Calculated properties

Within DFT (PBEsol), Sn2CuAu in Imm2 (biaxially strained by -1% in the (010) plane) is found to have a longest distance from Au to its first shell of neighbours of 2.894 Å and a strain normal to the (010) plane of 0.770 %.
Within DFT (PBEsol), AuAgTe in Cmcm is found to have a longest distance from Au to its first shell of neighbours of 2.951 Å.
Au4Li12SO11 in Amm2 (-0.75% uniaxial deformation along [010]) was studied in DFT (PBEsol), where its longest distance from Au to its first shell of neighbours equals 2.234 Å and its mean transverse strain equals 0.218 %.
Within DFT (PBEsol), Sn8CuAu in C222 (+2% uniaxial deformation along [100]) is found to have a longest distance from Au to its first shell of neighbours of 2.916 Å and a mean transverse strain of -0.685 %.